Calculated properties

NaYP2S6 in P-1 was studied in hybrid DFT (HSE06), where its calculated band gap equals 3.57 eV.

Within DFT (r2SCAN), orthorhombic Mn2ZnN (manganese zinc nitride) in Cmcm is found to have an energy of the cheapest swap of two unlike atoms of 1.63 eV.

tetragonal Y10HfN12 (yttrium hafnium nitride) in I4mm was studied in DFT (r2SCAN), where its density equals 6.09 g/cm³ and its energy above competing phases equals 48 meV/atom.

Within DFT (r2SCAN), 1T-VS2 in P-3m1 is found to have a volume of 18.5 Å³ per atom.

Within DFT (r2SCAN), Sr4Sb6O19 in Pn-3 is found to have a volume of 14.5 Å³ per atom.

tetragonal TbCo2As2 (terbium cobalt arsenide) in I4/mmm was studied in DFT (r2SCAN), where its bulk modulus equals 132 GPa.

Within DFT (r2SCAN), Na6VO4(O2)2 in P21/m (remark: the magnetic order is undecided) is found to have a largest atomic moment of 0.18 μB, a magnetisation of 0.06 T and a lead of parallel spins over the best other order of 0.0 meV per magnetic atom.

Within r2SCAN+rVV10, the (2 1 0) surface of cubic PtTlSb (platinum thallium antimonide) in F-43m (remark: perhaps lowered by a distortion) is found to have a surface energy of 0.56 J/m².